First-principles data

| Compound | Case | Method | Remark | ΔH_298 with respect to the isolated reactants [kJ/mol] |
|---|---|---|---|---|
| an intermediate of the gas-phase silylation Hf(N(CH3)2)4 + SiHCl3 → Hf(N(CH3)2)3(SiCl3) + HN(CH3)2 | singlet, whose only reacting bonds are the old Hf-N and the new H-N, off the path | PBE0-D3(BJ)//ωB97X-D3(BJ) | not checked against measurements | -29.2 |
| the reactant complex of the gas-phase protolysis Ta(CH3)2Cl3 + HCl → Ta(CH3)Cl4 + CH4 | singlet | ωB97M-V//ωB97X-D3(BJ) | not checked against measurements | -11.7 |
| reactant complex of the oxygen-transfer reaction Ru(CH₂CHCHCH₂)(CO)₂ + N₂O → RuO(CH₂CHCHCH₂)(CO)₂ + N₂ in the gas phase | in the singlet electronic state | ωB97M-V//ωB97X-D3(BJ) | not checked against measurements | -30.9 |
| pre-reaction complex of the gas-phase protolysis ScBr₂Cl + HCl → ScBrCl₂ + HBr | in the singlet electronic state | ωB97M-V//ωB97X-D3(BJ) | not checked against measurements | -58.1 |
| encounter complex in the gas-phase silyl-transfer reaction between MoI₄ and Si₂H₆ yielding Mo(SiH₃)I₃ and SiH₃I | triplet state | ωB97M-V//ωB97X-D3(BJ) | not checked against measurements | -10.6 |
| pre-reaction complex of the gas-phase protolysis Nb(OH)₃Cl₂ + H₂O → Nb(OH)₄Cl + HCl | in the singlet electronic state | PW6B95-D3(BJ)//ωB97X-D3(BJ) | not checked against measurements | -54.3 |
| MoHF₅···GeH₃F product complex formed by gas-phase ligand exchange between MoF₆ and GeH₄ | in the singlet electronic state | ωB97M-V//ωB97X-D3(BJ) | not checked against measurements | 17.4 |
| reactant complex of the gas-phase ligand exchange MoHCp(CO)3 + Al(CH3)3 → Mo(CH3)Cp(CO)3 + AlH(CH3)2 | in the singlet electronic state | r2SCAN-D4//ωB97X-D3(BJ) | not checked against measurements | -34.4 |
| reactant complex (RC) for the abstraction Ta(CH₃)₃Cl₂(g) + Br(g) → Ta(CH₂)(CH₃)₂Cl₂(g) + HBr(g) | multiplicity: doublet | r2SCAN-D4//ωB97X-D3(BJ) | not checked against measurements | -14.6 |
| RhHCl₂···GeH₃Cl product complex formed by gas-phase ligand exchange between RhCl₃ and GeH₄ | in the singlet electronic state | PBE0-D3(BJ)//ωB97X-D3(BJ) | not checked against measurements; a ground state's spin is unsure | -186.8 |
| gas-phase InF₃···SiH₂Cl₂ adduct formed prior to ligand exchange to InHF₂ and SiHCl₂F | in the singlet electronic state | r2SCAN-D4//ωB97X-D3(BJ) | not checked against measurements | -60.6 |
| reactant complex of the gas-phase protolysis Al(CH3CH(CH3)O)(CH3)2 + CH3C(O)OH → Al(CH3C(O)O)(CH3)2 + CH3CH(CH3)OH | in the singlet electronic state | PW6B95-D3(BJ)//ωB97X-D3(BJ) | not checked against measurements | -50.7 |